Calculations on thermal ALD of Ru on Ru(0001) from Ru(trimethylenemethane)(CO)$_{3}$, followed by HCOOH (doses: 10 Pa for 2 s then 100 Pa for 10 s, with 5 s purges, tmm: trimethylenemethane) with a mean-field microkinetic model on rev-vdW-DF2 (worse than guessing on published processes) (remark: this model missed its lab check; the model has no sink for the precursor's carbon, so any that stays limits growth; no growth of Ru, with solid C favoured; that may be false, as this functional puts deposition too far uphill) yield a net GPC (Ru, 100 °C) of 0.00 atoms/nm² and a net GPC (Ru, 200 °C) of 0.00 atoms/nm².